First-principles data

Li₂PtSb (space group F-43m) was studied in r2SCAN + Boltzmann transport with electron-phonon scattering (remark: this method missed its lab check on Hall coefficients for a constant mean free path), where its ordinary Hall coefficient R_0 in the weak-field limit at 295 K (negative for electron-like carriers) equals 2.41 ×10⁻¹⁰ m³/C and its phonon-limited Hall mobility μ_H at 295 K equals 15 cm²/(V s).
The reaction WCl4* → WCl3* + Cl* (further dissociation; following WCl5 → WCl4* + Cl*; the grafted W is bonded to four Mo of the surface) on uncovered Mo(110) surface (surface supercell of 1.12 nm²) was studied in r2SCAN+rVV10 (remark: not checked against measurements; other bonds change too), where its reverse activation barrier E_a(rev) equals 0.61 eV.
the gas-phase ion-pair formation e⁻ + tBu-dad → (CH3)3CNCHCHN⁻ + tBu⁺ + e⁻ (parent molecule: 1,4-di-tert-butyl-1,4-diazabutadiene) was studied in ωB97M-V//ωB97X-D3(BJ) (remark: not checked against measurements), where its 0 K thermochemical limit for the reaction equals 8.78 eV.
A Ti-for-Hf substitution in monoclinic HfO₂ (total magnetization (μB): 1 for q = +1, 0 for q = 0) was studied in DFT-HSE06 (remark: such energies were too low in their lab check), where its E_em for electron capture at q = +1 (vertical, if radiative) equals 4.09 eV.
Within HSE06-D3//r2SCAN+rVV10, Mo(NtBu)2(NMe2)2 adsorbed on β-Si3N4(0001) with 6.0 NH2 and 6.0 NH per nm² (molecular adsorbate, areal density 0.67 nm⁻²) (remark: not checked against measurements) is found to have an adsorption energy (negative if bound) of -0.89 eV.
Within HSE06 on r2SCAN geometries, an In atom (bonded to 6 O; 2.71 Å from the defect) at interstitial H (charge -1; as a hydroxyl; nearest metals Zn at 2.3 Å, Ga at 2.5 Å, In at 2.7 Å, In at 2.7 Å and In at 2.7 Å) in a-In–Ga–Zn–O with cation ratio In:Ga:Zn = 3:2:1 (remark: such values missed their lab check, which had only other elements; a learned potential made the glass; it may ionize in a larger cell; metals trap two of the electrons, and in HSE06 such forms are almost never as stable as charge +1; includes a lasting rearrangement of the glass) is found to have a ¹¹⁵In NMR quadrupolar coupling parameter C_Q of 129 MHz.
A Li-for-Mo substitution in alpha-MoSi₂ (space group I4/mmm) was studied in RPBE (remark: not checked against measurements), where its V_rel equals 1.3 Å^3, its strain derivative of the formation energy under tensile biaxial strain in the (001) plane equals -26 meV/% and its ∂E_form/∂ε for [100] uniaxial loading with free lateral relaxation, tensile strain positive equals -10 meV/%.
An O atom (bonded to 1 In, 1 Ga and 1 Zn; 3.03 Å from the defect) at interstitial H (charge +1; as a hydroxyl; nearest metals Zn at 2.4 Å, Zn at 2.4 Å, In at 2.5 Å, Zn at 2.8 Å and In at 2.9 Å) in amorphous In-Ga-Zn oxide (In:Ga:Zn = 5:1:6) was studied in LAK on r2SCAN geometries (remark: such values missed their lab check; a learned potential made the glass), where its oxygen-17 quadrupolar coupling C_Q equals 4.70 MHz.
Within r2SCAN+rVV10, Hf-doped wurtzite AlN with Hf on 18.8% of cation sites and charge-compensating vacancies on 6.25% of cation sites (zero stress, one Al₃₆Hf₉N₄₈ special quasirandom structure (SQS)) is found to have a theoretical density of 5.072 g/cm³, an effective polar phonon frequency perpendicular to c of 621 1/cm and an effective polar phonon frequency for E ∥ c of 420 1/cm.
Within r2SCAN+rVV10, a supported Ir_2 cluster on bare TiC(100) (energetically best arrangement flat on the substrate) is found to have a min. d(Ir–Ir), intracluster of 2.69 Å, a shortest bond length to surface C of 1.91 Å, a sum of the Bader charges of the cluster atoms of -0.49 e, a net Hirshfeld spin moment of the cluster of 0.0 μB and an adhesion energy relative to the free cluster frozen in its supported geometry (positive = bound) of 8.36 eV.
Within a collision-limit estimate on ωB97M(2)//PBE0-D3(BJ), the gas-phase reaction Zr(NHiPr)(NMe2)3 → Zr(NMe2)3 + NHiPr (remark: not checked against measurements) is found to have an upper-bound log10 k(p→∞) at 200 °C, with k in s⁻¹ of -24.2, an upper-bound log10 k(p→∞) at 300 °C, with k in s⁻¹ of -16.4 and an upper-bound log10 k(p→∞) at 400 °C, with k in s⁻¹ of -11.0.
MoO2Cl2 adsorbed on hydroxylated monoclinic ZrO₂(-111) with 4.5 bridging OH nm⁻² (cell footprint 1.33 nm², gas pressure set to 10 Pa) was studied in transition-state theory on HSE06-D3(BJ)//r2SCAN+rVV10 (remark: not checked against measurements; includes a rearrangement of the surface), where its common logarithm of the fraction of sites occupied by the intact molecule at equilibrium at 250 °C, disregarding reactions equals 0.0.
Within RPBE + harmonic transition-state theory on rescaled rev-vdW-DF2 geometries and vibrations, inward migration of atomic nitrogen at the (111) surface of aluminum (N at 2.0 at./nm², from its strongest binding site on the surface to its strongest within 2.15 Å below it) (remark: a lower route may have been missed) is found to have a base-10 logarithm of the rate constant in s⁻¹ at 200 °C of 0.5, a base-10 logarithm of the rate constant in s⁻¹ at 300 °C of 2.7 and a base-10 logarithm of the rate constant in s⁻¹ at 400 °C of 4.2.
B₂H₆ adsorbed on a bare AlN(10-10) slab (molecular adsorbate, areal density 1.08 nm⁻²) was studied in ωB97M-V//r2SCAN+rVV10 (remark: not checked against measurements; at best metastable, as a reacted form is lower in r2SCAN+rVV10), where its adsorption energy (negative if bound) equals -0.80 eV.
Within rev-vdW-DF2, the reaction 5 Nb(CH3)3Cl2(g) + 3 SiCl4(g) + 37/2 H2(g) → Nb5Si3(s) + 15 CH4(g) + 22 HCl(g) (remark: this method missed its lab check, putting depositions too far uphill) is found to have a ΔE_elec of reaction of -2.83 eV, a free energy change of the reaction at 200 °C, 1 bar of each gas of -7.63 eV, a free energy change of the reaction at 300 °C, 1 bar of each gas of -8.89 eV and a free energy change of the reaction at 400 °C, 1 bar of each gas of -10.07 eV.
Within r2SCAN+rVV10, GeH₄ on hydroxylated α-Al₂O₃(0001) with 15.3 bridging OH per nm² (molecular adsorbate, areal density 0.73 nm⁻²) is found to have a Bader charge on the adsorbate (net, positive for electron loss) of 0.01 e and a ΔE_vac on adsorption of 0.09 eV.
the reaction H2* + I* → HI* + H* on Cu(111) was studied in optB88-vdW//rev-vdW-DF2 (remark: the same calculation in rev-vdW-DF2 missed its lab check; probably too high; only an estimate, as no saddle converged), where its activation barrier with respect to the separately adsorbed reactants equals 1.28 eV.
The reaction H2O → OH* + H* (dissociative adsorption) on bare α-quartz SiO2(0001), closed by siloxane bridges (1.44 nm² cell) was studied in HSE06-D3(BJ)//r2SCAN+rVV10 with a CCSD(T) cluster correction (remark: r2SCAN+rVV10 missed its lab check on barriers; may be largely strain; the products lie above the transition state; the saddle covers only part of the step), where its E_a (from the adsorbed state) equals 1.77 eV and its relative energy of the TS (separated reactants = 0) equals 1.59 eV.
Within DFT-HSE06, N on a lattice site adjacent to O on a lattice site in C (space group Fd-3m) (most stable configuration of each charge state) is found to have a lowest principal elastic dipole moment at charge +1 and E_F = E_v (positive sign: defect expands the lattice) of -5.8 eV, an elastic dipole tensor, middle principal component, q = +1, E_F at VBM, positive if the defect expands the lattice of -5.8 eV and a maximum principal elastic dipole, charge +1, E_F − E_VBM = 0 (positive for expansion) of 27.8 eV.
a single gas-phase pair of neutral N and Cd atoms (state: lowest found, energy reference: free atoms) was studied in scalar-relativistic r2SCAN (remark: not checked against measurements), where its interaction potential at an internuclear distance of 0.15 Å equals 10999.6 eV, its interaction potential at an internuclear distance of 0.2 Å equals 6428.1 eV, its interaction potential at an internuclear distance of 0.25 Å equals 4005.7 eV, its interaction potential at an internuclear distance of 0.3 Å equals 2617.7 eV, its interaction potential at an internuclear distance of 0.35 Å equals 1793.8 eV and its interaction potential at an internuclear distance of 0.4 Å equals 1282.5 eV.
Within HSE06 on r2SCAN geometries, an O atom (bonded to 1 In and 3 Zn at 1.89 to 2.23 Å) in amorphous InGaZnO₄ generated with a cooling rate of 270 K/ps (pristine, quenched model 1) (remark: such values missed their lab check; a learned potential made the glass) is found to have an oxygen-17 quadrupolar coupling C_Q of 2.18 MHz.
The reaction Si-H* + aniline → Si-NHPh* + H2 on Si(100)(2×1) saturated with one NH₂/H pair per dimer (all NH₂ on one side of the row) (supercell area of 1.18 nm²) was studied in r2SCAN+rVV10, where its H-H separation at the saddle point (bond formed in the reaction) equals 1.20 Å, its N–Si separation at the saddle point for the bond that forms equals 1.95 Å, its d_TS(Si–H) of the bond cleaved in the reaction equals 1.97 Å, its d_TS(N–H) of the bond cleaved in the reaction equals 1.17 Å and its lower bound on the imaginary frequency of the transition state equals 1109 1/cm.
A C atom (bonded to 3 H and Zn; one of 2 alike) of intact adsorbed ZnMe2 on bare (110) face of RuAl (1.00 nm⁻² coverage) was studied in r2SCAN ΔSCF on r2SCAN+rVV10 geometries (remark: its lab check passed, but had no case like this; at best metastable, as a reacted form is lower), where its C 1s binding energy (referenced to the Fermi level, calibrated to one measured line) equals 283.22 eV.
the reactant complex of the gas-phase reaction Si(CH3)3(NHSi(CH3)3) + Si(O)(OSiH3)2 → Si(CH3)3(NHSi(OSiH3)2(OSi(CH3)3)) (singlet; second reactant: a molecular model of a silanone, which is an Si=O; surface modeled: silica) was studied in ωB97X-D3(BJ), where its length of the Si–N bond that is cleaved in the reaction equals 1.85 Å, its Si-N Mayer bond order (bond broken by the reaction) equals 0.79, its Si-O internuclear distance for the bond formed in going from reactants to products equals 3.06 Å, its bond order (Mayer) of the Si–O bond formed on going from reactants to products equals 0.06, its Si-N internuclear distance for the bond formed in going from reactants to products equals 1.88 Å and its bond order (Mayer) of the Si–N bond formed on going from reactants to products equals 0.73.